First-principles data

Task: estimate the PBEsol result for RbCaCO3F (P-6m2) (on the lattice of RbSrCO3F) (remark: without LO-TO splitting).
Answer: highest zone-center phonon 1430 cm-1

Q: What does PET-OMat-S (machine-learned potential) give for LaPt2Al (R-3m)?
A: The volume is 21.2 Å³/atom.